1. Al₄P₃N in #215: DFT (PBEsol) Vickers hardness HV from an empirical formula 8.293 GPa, aggregate compressional wave velocity VP 8.307 km s⁻¹, transverse sound velocity vt of the polycrystalline aggregate 4.622 km s⁻¹, θD from the mean sound velocity 592.0 K